| Crystal | Case | Functional | Remark | Result |
|---|---|---|---|---|
| neutral Mg atom interacting with a neutral I atom in vacuum | Φ = V/V_C, with V_C the bare-nucleus Coulomb repulsion, lowest electronic state found | scalar-relativistic r2SCAN | not checked against measurements | screening function (0.5 Å apart) 0.0663; screening function (0.6 Å apart) 0.0470; screening function (0.7 Å apart) 0.0341; screening function (0.8 Å apart) 0.0241; screening function (0.9 Å apart) 0.0170; screening function (1 Å apart) 0.0122 |
| an isolated pair of neutral Br and Xe atoms | lowest electronic state found, the interaction energy over the bare nuclei's repulsion | scalar-relativistic r2SCAN | not checked against measurements | screening function (0.7 Å apart) 0.0243; screening function (0.8 Å apart) 0.0170; screening function (0.9 Å apart) 0.0121; screening function (1 Å apart) 0.00885; screening function (1.1 Å apart) 0.00665; screening function (1.2 Å apart) 0.00504 |
| neutral Cu atom interacting with a neutral I atom in vacuum | Φ = V/V_C, with V_C the bare-nucleus Coulomb repulsion, lowest electronic state found | scalar-relativistic r2SCAN | not checked against measurements | screening function (0.3 Å apart) 0.127; screening function (0.35 Å apart) 0.0994; screening function (0.4 Å apart) 0.0799; screening function (0.45 Å apart) 0.0638; screening function (0.5 Å apart) 0.0505; screening function (0.6 Å apart) 0.0330 |
| neutral B atom interacting with a neutral Ni atom in vacuum | Φ = V/V_C, with V_C the bare-nucleus Coulomb repulsion, lowest electronic state found | scalar-relativistic r2SCAN | not checked against measurements | screening function (0.35 Å apart) 0.137; screening function (0.4 Å apart) 0.112; screening function (0.45 Å apart) 0.0918; screening function (0.5 Å apart) 0.0748; screening function (0.6 Å apart) 0.0482; screening function (0.7 Å apart) 0.0300 |